[r2SCAN] BeAu (space group P213): 5d orbital population per Au atom (occupied states) = 9.5, mean energy of the filled gold 5d states measured from the Fermi level = -5.55 eV
[r2SCAN+rVV10] FrCmSe2 (space group R-3m): minimum Cm–Se interatomic distance = 2.94 Å, shortest Fr–Se bond length = 3.65 Å